| Compound | Symmetry | Method | Remark | net magnetic moment μ [μ_B/atom] |
|---|---|---|---|---|
| LaSeTeTl | P3m1 | r2SCAN+rVV10 | - | 0.00 |
| AlGa6O12Sc | R3 | r²SCAN | - | 0.00 |
| BiO3Tl | R3c | r²SCAN | - | 0.00 |
| BaMgH4 | Cmcm | r²SCAN | - | 0.00 |
| Rh3Te | I4/mmm | r²SCAN | the magnetic order is undecided | 0.18 |
| PdPtZr | I4mm | r2SCAN+rVV10 | - | 0.00 |
| HfS2 | P6_3/mmc | r2SCAN+rVV10 | - | 0.00 |
| BiF6K | R-3m | r²SCAN | - | 0.00 |